DFT results

crystal; system; functional; remark; core-level Cl 2p3/2 binding energy (from the Fermi level, calibrated to one measured line) [eV]
bare (111)-oriented rhodium surface; "Cl atom (bonded to S; one of 2 alike) of intact adsorbed SOCl2, coverage 1.01 × 10¹⁴ cm⁻²"; r²SCAN ΔSCF on r²SCAN+rVV10 geometries; at best metastable, as a reacted form is lower; 197.55